Calculated properties

Crystal & Symmetry & Case & Functional & Result \\
\hline
InSe & - & sheet, +3% biaxial strain in its plane & DFT-PBE & mean nearest-neighbor separation 2.713 Å; geometric thickness (center to center of the outermost atoms) 5.253 Å; shortest bond length from In to its first coordination sphere 2.713 Å; d_max from In to its first coordination shell 2.834 Å \\
TiHf₂NbO₈ & P2, #3 & -0.75% uniaxial strain along [010] & vdW-DF-cx & max. atomic spin moment m_s 0.406 Bohr magnetons \\
Ti₄C₃N & R3̄m, #166 & +1.2% biaxial strain in the (0001) plane & DFT-PBEsol & density of states within about 0.2 eV of the Fermi energy 0.201 states/eV per atom; E_strain 5.108 meV/atom; average in-plane stress (tensile positive) 7.048 GPa \\
Zn2HgS2Te & P3m1 & on the lattice of Cd2HgS2Te & DFT-PBEsol & bulk modulus K 27 GPa \\
WMoS₄ & - & 2D form, +2% biaxial strain in its plane & PET-OMat-S (machine-learned potential) & minimum optical phonon frequency ω_min at the Γ point (imaginary modes negative) 138.2 cm-1 \\
InGaPAs & P3m1, #156 & -1.2% biaxial strain in the (0001) plane & DFT-PBEsol & E_strain 3.128 meV/atom; average in-plane stress (tensile positive) -1.718 GPa \\
ε-W₂C & - & - & DFT-PBE & volume 12.7 Å³/atom \\
WCoGe & P6̄2m, #189 & no spin & DFT-PBEsol & density of states within about 0.4 eV of the Fermi energy 1.139 states/eV per atom \\